Simulation summary

crystal & system & theory & remark & minimum bond distance r_min(Ru–C) [Å] & maximum bond distance r_max(Ru–C) [Å] & shortest adsorbate–surface Ru–W distance [Å] & longest Ru–W bond length to the surface [Å] & height relative to the topmost heavy atom of the surface before adsorption [Å] \\
\hline
clean W(110) & Ru atom (bonded to 6 C, and to 4 W of the surface) of intact adsorbed Ru(EtCp)2, adsorbed at an areal density of 0.88/nm² & r²SCAN+rVV10 & partly dissociated, with a bond stretched by over 18% & 2.24 & 2.34 & 2.52 & 3.04 & 2.1 \\